Computed values

* Sc5WRu6 in Cmmm: r2SCAN elastic constant (C44) 71.5 GPa, elastic constant (C55) 68.7 GPa, elastic constant (C66) 113 GPa